First-principles data

PuBaLiS<sub>3</sub> in Cmcm
functional: DFT (r2SCAN)
m<sub>e</sub>*[100]: 3.8 m_0
electron effective mass m<sub>e</sub>* along the b direction: 35 m_0

Sn<sub>2</sub>GeBr<sub>6</sub> in P-3m1
functional: r2SCAN+rVV10
in-plane (ab) electron effective mass: 0.34 m_0

KMgAs in P4/nmm
functional: r2SCAN+rVV10
in-plane (ab) electron effective mass: 0.18 m_0
electron m* (∥ c): 0.20 m_0

Cr<sub>2</sub>HgBaO<sub>8</sub> in R-3
functional: DFT (r2SCAN)
in-plane (ab) electron effective mass: 2.7 m_0
electron m* (∥ c): 39 m_0

Pt<sub>2</sub>CoK<sub>2</sub>O<sub>6</sub> in C2/m
functional: r2SCAN+U
m<sub>e</sub>* at 20° from [10−1]: 1.2 m_0
electron effective mass m<sub>e</sub>* along the b direction: 1.4 m_0
m<sub>e</sub>* at 11° from [101]: 6.3 m_0

NiMn3O8 in R-3m
functional: r2SCAN+U+rVV10
in-plane (ab) electron effective mass: 1.1 m_0
electron m* (∥ c): 1.6 m_0

TlAlSiO4 in Pnma
functional: DFT (r2SCAN)
m<sub>e</sub>*[100]: 0.43 m_0
electron m* (∥ c): 0.59 m_0
electron effective mass m<sub>e</sub>* along the b direction: 0.62 m_0

RuKRbCl<sub>6</sub> in P312
functional: r2SCAN+rVV10
in-plane (ab) electron effective mass: 18 m_0